{"compound": "NiTiF6", "space_group": "P-31c", "method": "r²SCAN+U", "volume [Å³ per atom]": 12.0}
{"compound": "beta-Cr2N", "system": "NM calculation", "method": "DFT-PBE", "computed band gap [eV]": 0.00, "experimental value": "Cr2N (P-31m): band gap = 0 eV (metallic, no gap)"}